At the HSE06 level, BiSbSe3 (space group C2/m, #12) (remark: doubtful: the step to a band edge, which was taken from another method's bands, may not hold here) shows a theoretical band gap of 0.15 eV.

At the PBE level, GdYAl4 (space group F-43m) shows a density of states within about 0.2 eV of the Fermi energy of 0.559 states/eV per atom, a spin polarization near E_F of -23.52 % and a largest local spin magnetic moment μ_spin of 6.921 μ_B.

At the SevenNet-0 (machine-learned potential) level, CoNi3W8 (space group Pm-3m, #221) shows a V/N of 15.9 A^3/atom.

At the r2SCAN level, CaNS3 (space group R-3) (remark: doubtful: it includes the strain energy of another functional's geometry) shows a formation energy of -0.46 eV/atom.

According to PET-OMat-S+D3(BJ) (machine-learned potential), ordered Y3Sc0.5Ga0.5N4 (space group C2/m, #12) has a V/N of 13.4 A^3/atom.

At the PBEsol level, InSbSeTe2 (space group Imm2, #44) shows a formation energy of -0.15 eV/atom.

According to CHGNet 0.3.0 (machine-learned potential), CoNi3Al4 (space group R-3m) (+3% biaxial strain in the (0001) plane) has a strain energy E_s of 16.91 meV per atom and an average in-plane stress (tensile positive) of 7.585 GPa.

According to HSE06@PBE, ordered Ba0.5Sr0.5Hf0.5Zr0.5O3 (space group P4_2/mmc, #131) has a theoretical band gap of 5.27 eV.

According to LDA, a 2D sheet of PbO has an EA of 2.46 eV.

According to PBEsol, LaFeAl2O6 (space group P4/mmm, #123) has a magnetic moment of 0.50 μB per atom.

At the PBE level, ordered Hf0.5Zr0.5Mo2 (space group F-43m, #216) (pressurized to 15 GPa) shows a V/N of 17.0 A^3/atom.

At the PBEsol level, IrCo2PdSi4 (space group Pm, #6) shows a Pd-site bond length averaged over the 6 nearest neighbours of 2.465 Å.

According to MACE-MPA-0 (machine-learned potential), CeMo2CSi2 (space group P4/mmm, #123) ((110)-plane biaxial strain: +1.5%) has a strain energy E_s of 6.468 meV per atom and an average in-plane stress (tensile positive) of 4.217 GPa.

According to PBEsol, Na2PdAs2 (space group Cmcm) has a theoretical band gap of 0.00 eV.

At the LDA level, a 2D sheet of GeSe (uniaxial strain of +1.5% parallel to the shortest primitive vector) shows a reciprocal of the direction-averaged inverse hole effective mass of 0.129 m0, a strain energy E_s of 1.202 meV per atom and a σ_2D (uniaxial, tensile positive) of 0.655 N/m.

According to PBE+D3(BJ), CuBiSe2 (space group Pmmn, #59) ((010)-plane biaxial strain: +1.6%) has a longest Bi–neighbour distance in the first coordination sphere of 3.077 Å.